First-principles data

At the r2SCAN level, RuSeS (P213) shows a mass per unit volume of 7.21 g/cm³, an energy above the lowest-energy combination of other phases of 18 meV/atom and a cohesive energy of 4.52 eV atom⁻¹.
At the r2SCAN level, Hf7N8 (Fm-3m) shows a mass per unit volume of 12.39 g/cm³, an energy above the lowest-energy combination of other phases of 19 meV/atom, a cohesive energy of 7.41 eV atom⁻¹ and a density of states at the Fermi energy of 0.22 per eV per atom.
According to r2SCAN, Ca3Sc4O9 (R3) has a mass per unit volume of 3.57 g/cm³, an energy above the lowest-energy combination of other phases of 66 meV/atom and a cohesive energy of 6.56 eV atom⁻¹.
At the r2SCAN level, SrYSc4Ga2Si2S2 (Pmmn) shows a mass per unit volume of 4.13 g/cm³, a cohesive energy of 4.87 eV atom⁻¹ and a density of states at the Fermi energy of 0.464 per eV per atom.
At the r2SCAN level, Bi2O2Se (I4/mmm) shows a mass per unit volume of 9.43 g/cm³, an energy above the lowest-energy combination of other phases of -49 meV/atom and a cohesive energy of 3.60 eV atom⁻¹.
According to r2SCAN, Nb16Co15Ge16 (Pmm2) has a mass per unit volume of 8.12 g/cm³, an energy above the lowest-energy combination of other phases of 37 meV/atom, a cohesive energy of 5.47 eV atom⁻¹ and a density of states at the Fermi energy of 0.16 per eV per atom.
According to r2SCAN+rVV10, Ba5NiBi2 (Pnnm) has a mass per unit volume of 5.80 g/cm³, a cohesive energy of 3.30 eV atom⁻¹ and a density of states at the Fermi energy of 0.172 per eV per atom.
According to PBEsol, Hf8W2Mo3Re10Zn (C2/m) has a mass per unit volume of 16.30 g/cm³, an energy above the lowest-energy combination of other phases of 8 meV/atom and a density of states at the Fermi energy of 0.66 per eV per atom.